First-principles data

r2SCAN+rVV10 gives SnMoS4 (Cm) a density of 4.620 g/cm^3, an average nearest-neighbor distance of 2.448 Å, a unit-cell parameter a of 11.96 Å, a b lattice parameter of 3.373 Å, a length of lattice vector c of 6.189 Å and a lattice parameter β (conventional cell) of 99.08 °. DFT (r2SCAN) predicts that MgCaTe2 (P4/mmm) has a density of 4.468 g/cm^3, an average nearest-neighbor distance of 3.095 Å, a unit-cell parameter a of 4.377 Å, a length of lattice vector c of 6.200 Å and an average Mg-site bond length (6 nearest neighbors) of 3.097 Å.